Simulation summary

Formula  Symmetry  System  Method  Remark  Result
WTi3Mo2C6  C2/m, #12  -  DFT (PBEsol)  -  average DOS within approximately ±0.4 eV of the Fermi level 0.330 states/eV per atom; Hill shear modulus 224.0 GPa; isotropic Young's modulus in the Voigt–Reuss–Hill (VRH) scheme 545.1 GPa; ν (Hill average) 0.217; polycrystalline longitudinal sound velocity 8.689 km/s; transverse elastic wave velocity in the polycrystal 5.226 km/s
Ti2Ni3Si4  P-3m1, #164  (11-20) slab, 7.6 Å thick film  MVS  -  average DOS within approximately ±0.2 eV of the Fermi level 0.486 states/eV per atom
Li2O  Fm-3m  (311) surface, 18.0 Å film  HSE06 hybrid DFT  -  conduction band minimum below the vacuum level 1.17 eV
BaCu2P2  Cmme  As substituting for P (4-fold site), 1 in 12  DFT (PBEsol)  doubtful: it relaxed to a cell whose proportions differ from the given one's by over 8%  average DOS within approximately ±0.4 eV of the Fermi level 0.343 states/eV per atom
Ni3InSnSe2  R-3m, #166  neutral Sn_Ni, simulation box of 28 atoms  HISS  -  average DOS within approximately ±0.4 eV of the Fermi level 0.285 states/eV per atom
Ru5Pt2  Immm  -  PET-MAD-S 1.6 (machine-learned potential)  -  bulk modulus B0 265 GPa
Sr2MgAu4Ge3  P-4m2  neutral O interstitial, 30-atom cell, from the pure elements  N12  doubtful: it includes the strain energy of another functional's geometry  formation energy E_f -2.59 eV
Sc2Zr2N3  C2/m, #12  -  SevenNet-0 (machine-learned potential)  -  bulk modulus B0 181 GPa
ZrGaAl  Pnma, #62  neutral Zr_i, 24-atom host supercell, chemical potentials taken from the elemental phases  r2SCAN meta-GGA  -  formation energy E_f 6.37 eV
NbZnGa  P4/nmm, #129  -  optB86b-vdW  -  average DOS within approximately ±0.2 eV of the Fermi level 0.233 states/eV per atom
V3Al  Pm-3n  In substituting for Al, 1 in 8  rMS-RPBEl  doubtful: it includes the strain energy of another functional's geometry  ΔE_sub 0.76 eV
Nb3MoN4  P-6m2  B substituting for N (next to 6 Nb), 1 in 16  MACE-MPA-0 (machine-learned potential)  -  ΔE_sub 1.06 eV
Pd6CuAl2  Fmmm, #69  (001) slab, 18.2 Å thick film  PET-MAD-S 1.6 (machine-learned potential)  -  surface energy per unit area 1.64 J/m^2
NaBeP  P-6m2, #187  (11-20) slab, 3.7 Å thick film  r2SCAN meta-GGA  -  ionization energy 3.45 eV
TaFe4In  F-43m, #216  -  rMS-RPBEl  -  average DOS within approximately ±0.4 eV of the Fermi level 0.633 states/eV per atom; spin polarization around the Fermi energy 0.13 %; maximum local spin moment 1.944 μ_B
AuAg5  P4/mmm, #123  (110) slab, 4.1 Å thick film  HISS  -  WF 4.47 eV
Zr3Co2Ga4  C2/m, #12  (010) slab, 8.1 Å thick film  r2SCAN+rVV10  doubtful: it includes the strain energy of another functional's geometry  surface energy per unit area 2.24 J/m^2
Sc2Ru3Al  Cmmm, #65  -  DFT (PBEsol)  -  lowest zone-center optical phonon frequency (negative if imaginary) 107.0 1/cm
Mo2SSe2Te  P3m1  Cl substituting for Se (site 1 of 2), 12.5% Cl  r2SCAN+rVV10  -  calculated width of the largest electronic gap close to EF 0.358 eV; calculated occupied-unoccupied gap 0.000 eV
SrPt2CuSi2  P-3m1, #164  (10-10) slab, 14.4 Å thick film  HSEsol  -  WF 4.40 eV
KNaPdAs2  Cmcm, #63  -  evGW@r2SCAN  -  calculated energy band gap 0.90 eV
La2PTe  R3m, #160  (11-20) slab, 12.7 Å thick film  HSE06 hybrid DFT  -  WF 2.73 eV
YNi2CuGa4  R-3m, #166  (10-10) slab, 4.7 Å thick film  HSE06 hybrid DFT  doubtful: it includes the strain energy of another functional's geometry  surface energy per unit area 1.16 J/m^2
β-ZrSi  Cmcm, #63  Ge_Si, 1-in-12 replacement  vdW-DF2  -  average DOS within approximately ±0.4 eV of the Fermi level 0.353 states/eV per atom
Sc2Mn3Fe  P6_3/mmc, #194  neutral Sc_Fe, simulation box of 36 atoms  DFT (PBEsol)  -  average DOS within approximately ±0.4 eV of the Fermi level 1.117 states/eV per atom; spin polarization around the Fermi energy 2.43 %; net magnetic moment of the simulation cell (spin only) 5.026 μ_B; maximum local spin moment 0.979 μ_B
CrRh5  Cmmm, #65  (010) slab, 5.6 Å thick film  r2SCAN+rVV10  doubtful  net spin moment 0.19 μB/atom
ScSbTe  I4/mmm, #139  (100) slab, 8.3 Å thick film  r2SCAN meta-GGA  -  surface energy per unit area 0.52 J/m^2
KRhSe2  R-3m  -  r2SCAN meta-GGA  -  E_form -0.87 eV/atom
ScSeS  C2/m  -  HSE06 hybrid DFT  -  a-axis lattice constant 14.12 Å; length of lattice vector b 3.811 Å; cell length c 5.153 Å; volumetric mass density 3.785 g cm⁻³; mean nearest-neighbour distance 2.506 Å; conventional-cell β 99.12 °
Ga6AlBN4As4  P1, #1  -  r2SCAN meta-GGA  -  volumetric mass density 5.417 g cm⁻³; mean nearest-neighbour distance 1.975 Å; a-axis lattice constant 6.713 Å; length of lattice vector b 6.774 Å; cell length c 7.047 Å; mean shortest distance from B to any other atom 1.558 Å
BaTa3NbO6  Pmmm  -  vdW-DF-C09  doubtful: it includes the strain energy of another functional's geometry  mixing enthalpy with respect to P4/mmm BaNb4O6 and P4/mmm BaTa4O6 -6.053 meV/atom
ScAsO4  P2_1/c, #14  -  M06-HF  -  strong-absorption onset (α = 10 μm⁻¹) 12.83 eV; reflectance at 589 nm 6.123 %; n(589 nm) 1.658; extinction coefficient κ (λ = 589 nm) 0.000; n(193 nm) 1.718; extinction coefficient κ (λ = 193 nm) 0.000